Simulation summary

| compound | case | functional | remark | energy with the rutile-structured bulk (P42/mnm) taken as zero [meV per cation] | parent-crystal energy referenced to the bulk P42/mnm rutile phase [meV per cation] |
|---|---|---|---|---|---|
| a free-standing (112) film of 6 cation layers cut from anatase (I41/amd) TiO2 | in-plane lattice relaxed, with areas as cut, bare | r²SCAN on r²SCAN+rVV10 geometries | not checked against measurements; these methods wrongly put other TiO2 phases below rutile | 253.7 | -42.5 |